Simulation summary

V-Pt-Ga compound V5Pt4Ga [#123] by r2SCAN => Ga 4p electron count per atom (filled states) 2.5, centre of gravity of the occupied Ga 4p states with respect to the Fermi energy -3.64 eV
Ti-Ta-Ru compound TiTaRu2 [#123] by r2SCAN => theoretical band gap including spin-orbit coupling 0.00 eV
BaCoAl4Si2 (barium cobalt aluminum silicide) [#123] by r2SCAN => maximum ρλ over the transport axes 28.1 ×10⁻¹⁶ Ω m²
CdTcO4Br [#12] by r2SCAN => NN Tc–O separation 1.71 Å, NN Cd–O separation 2.31 Å, NN Cd–Br separation 2.65 Å
C10H22Cl6Ga2Se2 [#2] by r2SCAN+rVV10 => mean Bader effective charge Q_B of Ga 1.52 e, mean Bader effective charge Q_B of C -0.06 e, mean Bader effective charge Q_B of H 0.04 e, mean Bader effective charge Q_B of Se 0.19 e, mean Bader effective charge Q_B of Cl -0.61 e
Sr-Ca-Bi compound SrCaBi [#129] by r2SCAN+rVV10 => reflectivity for light of wavelength 450 nm 41 %, reflectivity for light of wavelength 550 nm 30 %, reflectivity for light of wavelength 633 nm 33 %, reflectivity for light of wavelength 650 nm 32 %
Pd4Cu3Al [I4/mmm] by r2SCAN => average Bader volume per Pd atom 16.9 Å3, average Bader volume per Cu atom 11.0 Å3, average Bader volume per Al atom 6.0 Å3
Ba-Mg-Zn compound BaMg3Zn [#11] by r2SCAN => mean Bader effective charge Q_B of Ba 1.04 e, mean Bader effective charge Q_B of Mg 0.44 e, mean Bader effective charge Q_B of Zn -2.37 e